According to r²SCAN, rock-salt YS (space group Fm-3m) (spin-orbit: if heavy) has a r2SCAN electron-phonon resistivity at 300 K in the lowest-resistivity direction, including any SOC correction of 23.49 μΩ cm, a resistivity anisotropy ρ_max/ρ_min (r2SCAN, with any spin-orbit correction) of 1.00, a phonon-limited electrical resistivity at 77 K from the Ziman formula of 4.20 μΩ cm, a d ln ρe-ph/dT at T = 300 K (r2SCAN, SOC-corrected where applicable) of 0.356 % per K, a r2SCAN Drude scattering time τ of electrons at 300 K, including any SOC correction of 4.4 fs and a plasma energy ħω_p calculated with r2SCAN, including any SOC shift of 6.89 eV.
At the r²SCAN level, hcp Zr shows a r2SCAN electron-phonon resistivity at 300 K in the lowest-resistivity direction, including any SOC correction of 37.97 μΩ cm.
At the r²SCAN level, Sr4Zn3Si5 (space group P-6m2) shows a r2SCAN electron-phonon resistivity at 300 K in the lowest-resistivity direction, including any SOC correction of 44.68 μΩ cm.
At the r²SCAN level, LaMg4Ni (space group Pmma) shows a r2SCAN electron-phonon resistivity at 300 K in the lowest-resistivity direction, including any SOC correction of 34.09 μΩ cm.